DFT results

| compound | symmetry | system | theory | remark | work function [eV] | experiment |
|---|---|---|---|---|---|---|
| EuIrSn<sub>2</sub> | Cmcm, No. 63 | (010) facet, 11.0 Å film | PBEsol | - | 2.94 | - |
| Sm-type Li | - | (0001) facet, 22.3 Å film | HSE06 | - | 3.11 | Li (bcc, Im-3m): work function 2.9 eV (polycrystal, field emission) |
| Ca<sub>4</sub>La | R-3m, No. 166 | (11-20) facet, 5.7 Å film | r2SCAN+SOC | - | 2.84 | - |
| Sn<sub>3</sub>Te | P4/mmm, No. 123 | (110) facet, 12.3 Å film | r²SCAN | - | 4.05 | - |
| Ta<sub>2</sub>Nb<sub>4</sub>CN<sub>5</sub> | C2/m, No. 12 | (100) facet, 11.3 Å film | LDA | - | 3.66 | - |
| In<sub>3</sub>Cu<sub>2</sub>Co<sub>2</sub>Sb<sub>3</sub> | P3m1, No. 156 | (11-20) facet, 4.1 Å film | LDA | - | 4.47 | - |
| Hf2TiNi | P4/mmm | (110) surface, 8.8 Å film | PBEsol | - | 3.97 | - |
| WMoPt4 | - | (110) film, about 8 Å thick | HSE12s | - | 4.96 | - |
| Nb<sub>4</sub>W<sub>3</sub>Mo<sub>4</sub> | C2/m, No. 12 | (110) facet, 4.4 Å film | PBEsol | - | 4.30 | - |
| SnBiSe3 | P21/m | (010) surface, 6.0 Å film | HSE06 | - | 5.06 | - |
| InSn2Te3 | P-3m1 | (11-20) surface, 4.4 Å film | r²SCAN | - | 4.14 | - |
| GeSbTe3 | - | Se substituting for Sb in a sheet, 1 in 8 | HSE06 | - | 5.07 | - |
| KRh<sub>2</sub>P<sub>2</sub> | I4/mmm, No. 139 | (100) facet, 3.9 Å film | HSE06 | doubtful | 4.24 | - |
| ZrIr<sub>2</sub>Si | Cmcm, No. 63 | (001) facet, 10.3 Å film | r2SCAN+SOC | - | 4.48 | - |
| BaCa<sub>2</sub>Sn | Cmcm, No. 63 | (110) facet, 9.5 Å film | HSE06 | - | 3.23 | - |
| Ti<sub>5</sub>Ge | Cmmm, No. 65 | (100) facet, 5.8 Å film | LDA | - | 3.84 | - |
| ScZrP2 | P4/mmm | (110) surface, 5.2 Å film | PBEsol | doubtful | 3.91 | - |
| SrYZn<sub>2</sub>Ga<sub>2</sub> | P-3m1, No. 164 | (11-20) facet, 6.7 Å film | HSE06 | - | 3.92 | - |
| Ba<sub>2</sub>As | - | (100)-cut slab, about 10 Å thick, with Ca for the outermost Ba | HISS+SOC | - | 1.91 | - |
| Sc<sub>4</sub>InSnC<sub>2</sub> | P-6m2, No. 187 | (11-20) facet, 8.3 Å film | r2SCAN+SOC | - | 3.13 | - |
| Zr<sub>4</sub>AgZn | P4/mmm, No. 123 | (110) facet, 9.2 Å film | r²SCAN | - | 4.05 | - |
| Ti<sub>2</sub>RuNi<sub>2</sub>Al<sub>5</sub> | P4/mmm, No. 123 | (101) facet, 5.7 Å film | PBEsol | - | 3.93 | - |
| Sr2PtSn6 | P-3m1 | (0001) surface, 6.0 Å film | r²SCAN | - | 3.48 | - |
| ordered Hf<sub>0.5</sub>Zr<sub>0.5</sub>TaSi | I4mm, No. 107 | (100) facet, 9.5 Å film | r2SCAN+SOC | - | 4.05 | - |